DFT results

## CdGeN2 (I-42d)
BEEF-vdW results
V/N: 13.7 Å³ per atom

## TiGeO<sub>4</sub> (C222<sub>1</sub>, no. 20)
MACE-MPA-0 (machine-learned potential) results
V/N: 19.9 Å³ per atom

## Li6S2Se (I4/mmm)
DFT (PBEsol) results
V/N: 15.9 Å³ per atom

## AuAgY<sub>2</sub>Sr<sub>2</sub>Se<sub>2</sub>Te<sub>4</sub> (Amm2, no. 38)
DFT (PBEsol) results
V/N: 27.5 Å³ per atom

## Li3H3I2ClBr3 (Cm), +0.5% biaxial strain in the (001) plane
r2SCAN meta-GGA results
V/N: 26.1 Å³ per atom

## In<sub>3</sub>NiLa<sub>4</sub> (Pmm2, no. 25)
SG4 results
V/N: 29.0 Å³ per atom

## PdPtHf<sub>4</sub> (P4/mmm, no. 123), -2.4% uniaxial deformation along [001]
TM results
V/N: 18.7 Å³ per atom

## GaTa<sub>8</sub> (I4/mmm, no. 139)
HSE06 hybrid DFT results
V/N: 17.8 Å³ per atom